Formula  Symmetry  System  experiment  Functional  Binding energy per atom relative to free atoms [eV/atom]
silver orthophosphate  P-43n  -  -  DFT-r2SCAN  4.13
ScOs2  P63/mmc  -  -  DFT-r2SCAN  7.12
aluminum tungstate  Pbcn  -  -  r²SCAN+rVV10  6.53
rutile stannic oxide  -  single point on the r2SCAN geometry  cohesive energy 4.76 eV per atom (heats of formation)  RPA  4.68
tungsten violet oxide  P2/m  -  -  DFT-r2SCAN  6.52
CdSb  Pbca  -  -  r²SCAN+rVV10  2.14
K3Cr2P3S12  P2_1/c  -  -  DFT-r2SCAN  3.66
downeyite (selenium(IV) oxide)  -  -  -  DFT-r2SCAN  3.44
Ti2AlN  P63/mmc  -  -  DFT-r2SCAN  5.73
strontianite (strontium carbonate)  -  -  -  DFT-r2SCAN  6.05
Lu5In3  P6_3/mcm  -  -  r²SCAN+rVV10  4.31
hydrophilite (calcium chloride)  -  -  cohesive energy 291.5 kcal/mol  r²SCAN+rVV10  4.41